Computed values

Q: What does DFT-HSE06 give for KY2CuO4 (P-3m1)?
A: The calculated Eg^dir is 4.21 eV.

As measured, CsN3 (I4/mcm) has a density of 3.5 g/cm³ (approximate).
Task: estimate the r2SCAN+rVV10 result for CsN3 (C2/m).
Answer: density ρ 3.64 g/cm³, decomposition energy ΔEd (compound minus competing phases) 6 meV/atom and cohesive energy of the solid 4.04 eV atom⁻¹